Computed values

[transition-state theory on r2SCAN+rVV10 (no better than guessing on published processes)] Si(100)-(2×1), with one NH2 and one H on each dimer, and every NH2 on the same side of the row versus amorphous SiO2 with 4.1 OH per nm², initial uptake of tricarbonyl(trimethylenemethane)ruthenium with no inhibitor, precursor partial pressure 10 Pa (remark: this method missed its lab check on sticking probabilities; first steps on ideal surfaces, not a film's selectivity; one patch of a glass that a learned potential made; the limits are for a further step that takes 1 s or no time; the reference surface relaxed to a lower form; the slab has a lower form; this approach missed its lab check on selectivity): lower estimate of log10 of the uptake rate on nitrided Si relative to that on SiO2 at 150 °C = -11.1, lower estimate of log10 of the uptake rate on nitrided Si relative to that on SiO2 at 250 °C = -9.2, lower estimate of log10 of the uptake rate on nitrided Si relative to that on SiO2 at 350 °C = -7.4, log10 uptake-rate ratio of nitrided Si to SiO2, upper limit, at 150 °C = -5.5, log10 uptake-rate ratio of nitrided Si to SiO2, upper limit, at 250 °C = -2.9, log10 uptake-rate ratio of nitrided Si to SiO2, upper limit, at 350 °C = -0.3